{"compound": "AlTi2C", "space_group": "P63/mmc", "system": "N trapped at a vacancy of C", "method": "PBEsol on rescaled r2SCAN geometries", "remark": "not checked against measurements", "log10 of the vacancy concentration per host atom required to trap 50% of the N at 100 °C": -55.4, "log10 of the vacancy concentration per host atom required to trap 50% of the N at 400 °C": -31.0, "log10 of the vacancy concentration per host atom required to trap 50% of the N at 800 °C": -19.6}
{"compound": "TiC", "space_group": "Fm-3m", "system": "N trapped at a vacancy of C", "method": "r2SCAN+rVV10 on rescaled r2SCAN geometries", "remark": "not checked against measurements; the lowest interstitial has a host atom off its site, which may take a high barrier to reach; in the undisturbed crystal it would dissolve less, bind to vacancies much more strongly and perhaps move faster", "log10 of the vacancy concentration per host atom required to trap 50% of the N at 100 °C": -57.3, "log10 of the vacancy concentration per host atom required to trap 50% of the N at 400 °C": -31.3, "log10 of the vacancy concentration per host atom required to trap 50% of the N at 800 °C": -19.2}
{"compound": "Os", "space_group": "P63/mmc", "system": "N trapped at a vacancy", "method": "PBEsol on rescaled r2SCAN geometries", "remark": "not checked against measurements", "log10 of the vacancy concentration per host atom required to trap 50% of the N at 100 °C": -31.9, "log10 of the vacancy concentration per host atom required to trap 50% of the N at 400 °C": -17.9, "log10 of the vacancy concentration per host atom required to trap 50% of the N at 800 °C": -11.4}